DFT results

In4P3As (R-3m) by GFN1-xTB (tight binding) → lowest zone-centre optic mode frequency (negative when imaginary) 88.26 1/cm
La2Y2O4TeSe (Amm2), -1% biaxial strain in the (001) plane by GGA-PBEsol → lowest zone-centre optic mode frequency (negative when imaginary) 67.95 1/cm, mean clamped-ion dielectric constant 6.763, long-wavelength refractive index n_∞ averaged over polarisation directions 2.601
Al5 As6 In2 Sb1 (#160), -1.5% (0001) biaxial strain by GGA-PBEsol → lowest zone-centre optic mode frequency (negative when imaginary) 24.17 1/cm
S2 Se4 Zr3 (#146) by HSE06+D3 → lowest zone-centre optic mode frequency (negative when imaginary) 65.32 1/cm
Cr1 F6 Y1 (#148), -3% (0001) biaxial strain by PET-OMat-S (machine-learned potential) → lowest zone-centre optic mode frequency (negative when imaginary) 56.38 1/cm
In1 N1 (#216), (001) in-plane biaxial strain of +1.6%, no out-of-plane cell relaxation by AM05 → lowest zone-centre optic mode frequency (negative when imaginary) 415.4 1/cm
Nb2RuNi (P4/mmm), on the lattice of W2RuNi by BEEF-vdW → lowest zone-centre optic mode frequency (negative when imaginary) 127.4 1/cm
Fr2CsH3 (I4/mmm), on the lattice of Fr2RbH3 by r²SCAN → lowest zone-centre optic mode frequency (negative when imaginary) 21.07 1/cm, mean clamped-ion dielectric constant 3.173, long-wavelength refractive index n_∞ averaged over polarisation directions 1.781, double refraction (n_e − n_o) -0.001
Co6 Nb1 Ti1 (#123) by GGA-PBEsol → lowest zone-centre optic mode frequency (negative when imaginary) 141.8 1/cm
Cu1 Fe1 Pd2 (#123), uniaxial ε_[001] = +1.5%, ε_⊥ = 0 by r²SCAN → lowest zone-centre optic mode frequency (negative when imaginary) 98.60 1/cm
MgMn2Au3 (P4/mmm) by HSE (remark: not the ground state) → lowest zone-centre optic mode frequency (negative when imaginary) 59.80 1/cm
Cd2 Hg2 Se3 Te1 (#6), +0.75% (100) biaxial strain by Stillinger-Weber (force field) → lowest zone-centre optic mode frequency (negative when imaginary) 51.18 1/cm
Ag1 Li1 Rh4 (#47), [010]–[001] shear strain: +2.4% by MACE-MPA-0 (machine-learned potential) → lowest zone-centre optic mode frequency (negative when imaginary) 63.68 1/cm
Co4 Nb1 Ni1 (#216) by HSE (remark: doubtful: the run may have ended in a false, metastable or unconverged electronic or spin state) → lowest zone-centre optic mode frequency (negative when imaginary) -487.0 1/cm
Pd1 Sb1 V1 (#216), at p = 2.5 GPa by LDA → lowest zone-centre optic mode frequency (negative when imaginary) 179.9 1/cm
CaHfCu2 (P4/mmm) by PET-OMat-S (machine-learned potential) → lowest zone-centre optic mode frequency (negative when imaginary) 94.01 1/cm